Simulation summary

* Ta2RuAl3 [P63/mmc], (10-10) surface, 13.3 Å film: r2SCAN surface formation energy 1.99 J m-2
* AsCoTe(001) [P2_13], 5.9 Å film: SCAN+rVV10 (remark: doubtful: it includes the strain energy of another functional's geometry) surface formation energy 1.01 J m-2
* Li2O(001) [P4_2/mnm], 4.6 Å film: r2SCAN surface formation energy 1.34 J m-2
* AlB2N2P(100) [I-4m2], 5.9 Å film: r2SCAN (remark: doubtful: the cells may differ in a second way, such as a distortion that only some of them made, so their differences needn't come from the stated change) surface formation energy 0.95 J m-2
* AlNaSe2(100) [I4/mcm], 15.1 Å film: SevenNet-l3i5 (machine-learned potential) surface formation energy 0.11 J m-2
* CoNi5 [P-6m2], (11-20) surface, 7.3 Å film: HSE06 (remark: doubtful: it includes the strain energy of another functional's geometry) surface formation energy 1.50 J m-2
* AgCu2Sn4(10-11) [R-3m], 7.4 Å film: r2SCAN surface formation energy 0.58 J m-2
* AuPt2(0001) [P-3m1], 13.9 Å film: PBEsol surface formation energy 1.66 J m-2
* GePtSi2Zr2(100) [Pmn2_1], 6.0 Å film: r2SCAN surface formation energy 1.59 J m-2
* InGa3P3As [R3m], (11-20) surface, 4.0 Å film: r²SCAN+D4 surface formation energy 0.67 J m-2
* SiTi(100) [Cmmm], 16.2 Å film: rVV10 surface formation energy 1.71 J m-2
* TiTaZnC [R3m], (11-20) surface, 6.1 Å film: HSE06 (remark: doubtful: it includes the strain energy of another functional's geometry) surface formation energy 2.50 J m-2